[HSE06 (relaxed in HSE06)] substitutional N on the O site in amorphous In-Zn-O (In:Zn = 1:3), site: O, original neighbors: Zn 1.95 Å, Zn 1.99 Å, Zn 2.04 Å, In 2.08 Å, Fermi level: CBM, reference states: ½N₂ and ½O₂ (remark: a learned potential made the glass; not checked against measurements, and a related check on crystals missed; one site in one model; may include the glass's own relaxation): formation energy (charge +1) = 5.08 eV, formation energy (charge 0) = 4.73 eV, formation energy (charge -1) = 4.01 eV